Calculated properties

[HSE06] monoclinic ZrO2 (P21/c), Cr on Zr's site, charge -1, spin 3/2, about C1 symmetry, nucleus: Zr with 7 O at 2.05 to 2.31 Å, 3.3 Å from the atom with the most spin (remark: hardly checked against measurements for such a metal; the isotropic part is numerically unsure by about 3 MHz; the isotropic part lacks core polarization): isotropic hyperfine parameter a for zirconium-91 = -2.63 MHz
[PBEsol on HSE06 geometries] HfZrO4 (Pc), Ga-F pair (GaHf–FO), polar orthorhombic phase, Hf and Zr in alternate (001) planes, charge -1, spin 1/2, on the O site with 2 Hf and 1 Zr at a mean 2.11 Å, about C1 symmetry, nucleus: Zr with 7 O at 2.01 to 2.30 Å, 3.45 Å from the atom with the most spin (remark: this charge is never the stable one; the isotropic part is numerically unsure by about 3 MHz; the isotropic part lacks core polarization): isotropic hyperfine parameter a for zirconium-91 = -3.15 MHz